{"compound": "α-cristobalite SiO2(101) with 4.9 single silanols per nm²", "system": "band of the Si-O stretch of OH bonded to Hf and Si (one mode per cell) at the reacting site before the step O-HfCl3* + H2O2 → O-HfCl2(OOH)* + HCl (earlier: HfCl4 binds at O-H and loses Cl as HCl), 1.6 nm² cell", "method": "HSE06-D3(BJ)", "remark": "not checked against measurements; less sure, as it couples to atoms that were held", "infrared intensity I_⊥ (per cell, field perpendicular to the surface plane) [km/mol]": 30}
{"compound": "β-Si3N4(0001) functionalized with NH2 at 6.0/nm² and NH at 6.0/nm²", "system": "band of the rock of NH2 bonded to Si (3 modes per cell) at the reacting site before the step N-H* + RuCp2 → N-Ru(C5H5)* + CpH, cell area 1.5 nm²", "method": "DFT (PBEsol)", "remark": "not checked against measurements", "infrared intensity I_⊥ (per cell, field perpendicular to the surface plane) [km/mol]": 1.7}
{"compound": "OH-terminated amorphous InGaZnO4 (6.9 OH nm⁻²)", "system": "band of the Ga-C stretch of CH3 bonded to Ga (one mode per cell) at the reacting site after the step O-GaMe2* + H2O → O-GaMe(OH)* + CH4 (earlier: GaMe3 binds at O-H and loses Me as CH4), cell area 1.2 nm²", "method": "rev-vdW-DF2", "remark": "not checked against measurements; one small patch, and a learned potential made the glass; the product may have lower forms", "infrared intensity I_⊥ (per cell, field perpendicular to the surface plane) [km/mol]": 16}
{"compound": "Si(001)-2×1 surface without adsorbates", "system": "band of the wag of GeH2 bonded to Ge (mixed with the wag of H bonded to Ge and Si; the higher in wavenumber of 2 such; one mode per cell) at the reacting site after the step Ge2H6(g) → Ge2H5* + H* (at the two atoms of one dimer (bare Ge and bare Ge)), cell area 2.4 nm²", "method": "DFT (PBEsol)", "remark": "not checked against measurements; the product may have lower forms; rough, from few k-points", "in-plane infrared intensity I_x + I_y per cell [km/mol]": 210}
{"compound": "bare Al(111)", "system": "band of the rock of CH3 bonded to N (the 3rd highest in wavenumber of 3 such; one mode per cell) at the reacting site after the step SiMe3* → SiMe2* + Me* (earlier: SiMe3(NMe2) dissociates at its bond to NMe2), 1.1 nm² cell", "method": "r²SCAN+rVV10", "remark": "not checked against measurements; the product may have lower forms", "infrared intensity I_⊥ (per cell, field perpendicular to the surface plane) [km/mol]": 0.0}
{"compound": "uncovered (110) face of molybdenum", "system": "band of the antisymmetric Mo-N stretch of NH bonded to three Mo (the higher in wavenumber of 2 such; one mode per cell) at the reacting site after the step NH2* → NH* + H* (earlier: NH2 is adsorbed alone), cell area 1.1 nm²", "method": "r²SCAN+rVV10", "remark": "not checked against measurements; the product may have lower forms", "infrared intensity I_⊥ (per cell, field perpendicular to the surface plane) [km/mol]": 0.0}